Computed values

- amorphous Al₂O₃ surface bearing 7.2 OH groups per nm², reaction O-H* + HfCl4 → O-HfCl3* + HCl at a full inhibitor layer of ethanol (bound by EtOH + OH* → C2H5O* + H2O; 5.4 per nm²), less one molecule per cell,, 10 Pa gas pressure, 1.11 nm² cell: transition-state theory on optB88-vdW//r2SCAN+rVV10 (remark: not checked against measurements; one patch of a glass that a learned potential made; the slab has a lower form; with estimated vibrations) lg(r_net / s⁻¹) per site, competing pathways excluded, T = 150 °C 1.5, lg(r_net / s⁻¹) per site, competing pathways excluded, T = 250 °C 3.5, lg(r_net / s⁻¹) per site, competing pathways excluded, T = 350 °C 3.7
- amorphous SiO₂ surface bearing 4.1 OH groups per nm², reaction O-[C3H9Si]* + HfCp(NMe2)3 → O-Hf(C5H5)(NMe2)2* + [C3H9Si]NMe2 (HfCp(NMe2)3 = (cyclopentadienyl)tris(dimethylamido)hafnium) at a full inhibitor layer of (dimethylamino)trimethylsilane (bound by SiMe3(NMe2) + H* → SiC3H9* + C2H7N; 2.8 per nm²), 10 Pa gas pressure, 1.45 nm² cell: transition-state theory on r2SCAN+rVV10 (remark: not checked against measurements; an unconfirmed saddle; one patch of a glass that a learned potential made; the slab has a lower form; with estimated vibrations) lg(r_net / s⁻¹) per site, competing pathways excluded, T = 150 °C -31.3, lg(r_net / s⁻¹) per site, competing pathways excluded, T = 250 °C -26.3, lg(r_net / s⁻¹) per site, competing pathways excluded, T = 350 °C -22.9
- bare TiN(100), reaction Ru(dmbd)(CO)3 → Ru(dmbd)(CO)2* + CO* (Ru(dmbd)(CO)3 = tricarbonyl(2,3-dimethylbutadiene)ruthenium) at a full inhibitor layer of acetic acid (bound by AcOH → C2H3O2* + ½ H2; 5.6 per nm²), 1.78 nm² cell, gas at 10 Pa: transition-state theory on rev-vdW-DF2//r2SCAN+rVV10 (remark: not checked against measurements; from a constrained structure, not a true saddle; its electronic state is in doubt; the final products' energy is unknown; with estimated vibrations) lg(r_net / s⁻¹) per site, competing pathways excluded, T = 150 °C -41.5, lg(r_net / s⁻¹) per site, competing pathways excluded, T = 250 °C -34.1, lg(r_net / s⁻¹) per site, competing pathways excluded, T = 350 °C -29.1
- clean Cu(111), reaction [C6H5S]* + Hf(NMe2)4 → NMe2* + [C6H5S]Hf(NMe2)3 (Hf(NMe2)4 = tetrakis(dimethylamido)hafnium) at a full inhibitor layer of benzenethiol (bound by PhSH → C6H5S* + ½ H2; 5.4 per nm²), less one molecule per cell,, 10 Pa gas pressure, 1.48 nm² cell: transition-state theory on optB88-vdW//r2SCAN+rVV10 (remark: not checked against measurements; a higher saddle may lie on the way; an inhibitor lifts off the surface, over an unknown barrier; from a constrained structure, not a true saddle; with estimated vibrations) lg(r_net / s⁻¹) per site, competing pathways excluded, T = 150 °C -20.3, lg(r_net / s⁻¹) per site, competing pathways excluded, T = 250 °C -17.5, lg(r_net / s⁻¹) per site, competing pathways excluded, T = 350 °C -15.5
- bare Ru(0001), reaction [C4H9S]* + HfCp(OMe)3 → OMe* + [C4H9S]Hf(C5H5)(OMe)2 (HfCp(OMe)3 = (cyclopentadienyl)trimethoxohafnium) at a full inhibitor layer of butanethiol (bound by BuSH → C4H9S* + ½ H2; 5.7 per nm²), less one molecule per cell,, 1.57 nm² cell, gas at 10 Pa: transition-state theory on r2SCAN+rVV10 (remark: not checked against measurements; from a constrained structure, not a true saddle; the separated products may be too high; the true top may be higher; with estimated vibrations) lg(r_net / s⁻¹) per site, competing pathways excluded, T = 150 °C -29.8, lg(r_net / s⁻¹) per site, competing pathways excluded, T = 250 °C -25.3, lg(r_net / s⁻¹) per site, competing pathways excluded, T = 350 °C -22.2
- β-Si3N4(0001) with 6.0 OH and 6.0 NH per nm², carrying the product of Ru(dmbd)(CO)3 → Ru(dmbd)(CO)2* + CO, reaction Ru(dmbd)(CO)2* + H2 → Ru(dmbd)(CO)(H2)* + CO, 10 Pa gas pressure, 1.50 nm² cell: transition-state theory on r2SCAN+rVV10 (remark: not checked against measurements; the adsorbed and transition states count from slightly different forms of the surface; the reference surface relaxed to a lower form; the slab has a lower form) lg(r_net / s⁻¹) per site, competing pathways excluded, T = 150 °C -16.3, lg(r_net / s⁻¹) per site, competing pathways excluded, T = 250 °C -12.6, lg(r_net / s⁻¹) per site, competing pathways excluded, T = 350 °C -10.0, lg(r_net / s⁻¹) per site, competing pathways excluded, T = 450 °C -8.2
- clean Mo(110), reaction MoCl5 → MoCl4* + Cl* at a full inhibitor layer of butanethiol (bound by BuSH → C4H9S* + ½ H2; 5.9 per nm²), 10 Pa gas pressure, 1.54 nm² cell: transition-state theory on optB88-vdW//r2SCAN+rVV10 (remark: not checked against measurements; each molecule is taken to wait as the bound ion; from a constrained structure, not a true saddle; its electronic state is in doubt; the adsorbed precursor is ionized, so this holds only at about one per cell; the inhibitors move aside, over an unknown barrier; the product can fall back, so it assumes a further step that takes 1 s; the top may be a constrained point on the way into the layer; with estimated vibrations) lg(r_net / s⁻¹) per site, competing pathways excluded, T = 250 °C -7.6, lg(r_net / s⁻¹) per site, competing pathways excluded, T = 400 °C -7.7, lg(r_net / s⁻¹) per site, competing pathways excluded, T = 550 °C -8.9
- amorphous HfO₂ bearing 6.7 fluorine atoms per square nanometer, reaction MoF6 → MoF5* + F* (with one of the surface's O pulled off it and onto the Mo in the product's settled form), 10 Pa gas pressure, 1.19 nm² cell: transition-state theory on HSE06-D3(BJ)//r2SCAN+rVV10 (remark: r2SCAN+rVV10 missed its lab check on sticking probabilities; includes a rearrangement of the surface; one patch of a glass that a learned potential made; the product can fall back, so it assumes a further step that takes 1 s; the slab has a lower form) lg(r_net / s⁻¹) per site, competing pathways excluded, T = 150 °C 4.2, lg(r_net / s⁻¹) per site, competing pathways excluded, T = 250 °C 4.2, lg(r_net / s⁻¹) per site, competing pathways excluded, T = 350 °C 4.2, lg(r_net / s⁻¹) per site, competing pathways excluded, T = 450 °C 3.9